First-principles data

r2SCAN+rVV10 gives La₆Co₂Rh (P3̄1m) (remark: metallic, and in good metals electrons carry most of the heat) a Pugh's ratio B/G of 3.23, a longitudinal sound velocity of 2.17 km s⁻¹, a S-wave velocity VS of 1.01 km s⁻¹, an average sound velocity of 1.14 km s⁻¹, a Debye temperature TD of 108 K and a κph,min of 0.24 W/(m·K).
r2SCAN+rVV10 predicts that CsPa₂S₅ (Immm) has a spin polarization of the current of 100 %.
r2SCAN gives π-Cr₃Ni₂N an E_f of -0.22 eV/atom.
HSE06 predicts that NaTl3Fe2Cl8 (C2) has a theoretical minimum direct band gap of 3.76 eV and a theoretical band gap with SOC of 3.72 eV.
r2SCAN+U shifted to the HSE06 gap predicts that AgCoScF6 (P-31c) has an absorption threshold for vertical transitions at α = 1 μm⁻¹ of 5.03 eV, a theoretical absorption threshold measured from the band-gap energy of 0.41 eV, an absorption threshold for vertical transitions at α = 10 μm⁻¹ of 6.14 eV, an absorption coefficient at 589 nm from direct transitions of 0.00 per μm and a η_max of an ideal 0.5 μm thick solar cell (direct transitions only) of 0.0 %.
r2SCAN gives thallium dichromate (Tl₂Cr₂O₇) (P1̄) a CBM effective mass of 4.10 m_e.
r2SCAN gives Cs(Cl₂)(NO₃)₂ (P1̄) a spin polarization of the current of -100 %.
r2SCAN+rVV10 predicts that CsNpCl₆ (R3̄m) has a CBM effective mass of 5.50 m_e.
r2SCAN predicts that TaNbGe₄ (C2/m) has a first-neighbor distance r(Nb–Ge) of 2.76 Å and a first-neighbor distance r(Ta–Ge) of 2.77 Å.
r2SCAN predicts that Sc6RuSn2 (P-62m) has a D(EF) of 0.45 per eV per atom.
r2SCAN gives Sr2NpO5(OH) (P1) an average Bader volume of Sr of 17.4 Å3, an average Bader volume of Np of 13.6 Å3, an average Bader volume of O of 16.2 Å3 and an average Bader volume of H of 1.9 Å3.
r2SCAN predicts that Pd₅Al₆ (Immm) has a Fermi-level DOS projected onto Pd 4d orbitals (per eV per Pd atom) of 0.20 and a Fermi-level DOS projected onto Al 3p orbitals (per eV per Al atom) of 0.30.
HSE06 predicts that Y₄AuC₂Sb (P6̄m2) has a theoretical bandgap of 0.00 eV.
r2SCAN+rVV10 gives Ba₂BiTaS₆ (C2/m) a Ba 5p orbital occupancy per atom of 6.0, a band center ε_5p − E_VBM of occupied Ba states of -12.20 eV, a Bi 6s orbital occupancy per atom of 1.9, a band center ε_6s − E_VBM of occupied Bi states of -9.97 eV, a Bi 6p orbital occupancy per atom of 2.1 and a Ta 5d orbital occupancy per atom of 3.5.
r2SCAN+rVV10 shifted to the HSE06 gap gives RbKUS₄ (Cmcm) a real part of the refractive index for E ∥ a at 589 nm of 1.60, a refractive index nb at 589 nm of 3.06 and a c-axis refractive index at 589 nm of 1.60.
r2SCAN shifted to the HSE06 gap with spin–orbit coupling gives lead fluoride sulfate (Pb₂(SO₄)F₂) (C2/c) a refractive index nb at 589 nm of 1.94, a RI at 589 nm (3° from the c axis) of 1.94 and a principal refractive index at 589 nm (axis close to the bc-plane normal) of 1.96. Measurements on it find a refractive index of 1.897 (grandreefite, single crystal, at 589 nm, greatest principal value).
r2SCAN+U gives CdFeTi(PO₄)₃ (R3c) a first-neighbor distance r(P–O) of 1.51 Å, a first-neighbor distance r(Ti–O) of 1.88 Å, a first-neighbor distance r(Fe–O) of 1.92 Å and a first-neighbor distance r(Cd–O) of 2.31 Å.
r2SCAN+rVV10 shifted to the HSE06 gap gives TlSrNbS4 (P21/m) an absorption threshold for vertical transitions at α = 1 μm⁻¹ of 3.37 eV, a theoretical absorption threshold measured from the band-gap energy of 0.41 eV, an absorption threshold for vertical transitions at α = 10 μm⁻¹ of 3.42 eV, an absorption coefficient at 589 nm from direct transitions of 0.00 per μm and a η_max of an ideal 0.5 μm thick solar cell (direct transitions only) of 1.7 %.
r2SCAN+rVV10 gives Ba₂BiGeS₅ (Cmc2₁) a first-neighbor distance r(Ge–S) of 2.26 Å, a first-neighbor distance r(Bi–S) of 2.58 Å and a first-neighbor distance r(Ba–S) of 3.17 Å.
r2SCAN gives Lu₂Zn₁₇ (P6₃/mmc) an average Bader volume of Lu of 16.0 Å3 and an average Bader volume of Zn of 15.1 Å3.
r2SCAN gives TiPd6Ag (P4/mmm) a ρλ along the worst axis of 11.9 ×10⁻¹⁶ Ω m².
r2SCAN gives Yb₂Co₁₂P₇ (P6̄) an unscreened intraband plasma energy of 1.36 eV, a minimum unscreened plasma energy over polarizations of 1.03 eV, a solar energy absorption of an opaque layer of 46 %, a luminous transmittance of a 10 nm thick film of 23 % and a mean imaginary dielectric constant ε₂ due to interband transitions at wavelengths of 800 to 2500 nm of 35.
r2SCAN gives yavapaiite-type BaHf(PO₄)₂ a Hf NQCC (absolute value) of 1271 MHz, a highest nuclear quadrupole resonance frequency of hafnium of 268 MHz, an electric field gradient Vzz at P of -2.92 ×10²¹ V/m² and a η of the EFG at P of 0.05.
r2SCAN predicts that LaAuZn₂Ga (Imm2) has a σ_abs/V for a small spherical nanoparticle in water at λ = 400–700 nm of 24 μm²/μm³ and a σ_abs/V for a small spherical nanoparticle in water at λ = 700–1350 nm of 5.5 μm²/μm³.